Computed values

At the rev-vdW-DF2 level, Mo2Sn2S5Se3 [Cm] shows a mean nearest-neighbour (NN) distance of molybdenum for a coordination number of 6 of 2.480 Å.

At the r2SCAN level, Mo2WO9 [Cmmm] shows a mean nearest-neighbour (NN) distance of molybdenum for a coordination number of 6 of 1.897 Å.